First-principles data

crystal; symmetry; method; result
YScIr; C2/m; DFT-r2SCAN; "Ir-site V_zz 9.52 ×10²¹ V/m²; EFG asymmetry (Ir) 0.56; magnitude of e²qQ/h at the Ir site 188 MHz; position of the highest-frequency peak in the iridium NQR spectrum 98.8 MHz"
Cu3AuAl2 intermetallic; C2/m; DFT-r2SCAN; "Au-site V_zz -5.48 ×10²¹ V/m²; EFG asymmetry (Au) 0.37; magnitude of e²qQ/h at the Au site 72.5 MHz; position of the highest-frequency peak in the gold NQR spectrum 37.1 MHz"
Sc8PtAu2; C2/m; DFT-r2SCAN; "Pt-site V_zz -8.26 ×10²¹ V/m²; EFG asymmetry (Pt) 0.97; Au-site V_zz -18.7 ×10²¹ V/m²; EFG asymmetry (Au) 0.36; magnitude of e²qQ/h at the Au site 247 MHz; position of the highest-frequency peak in the gold NQR spectrum 126 MHz"
La3Pt2Sn3; Cmcm; DFT-r2SCAN; "Pt-site V_zz 16.0 ×10²¹ V/m²; EFG asymmetry (Pt) 0.26"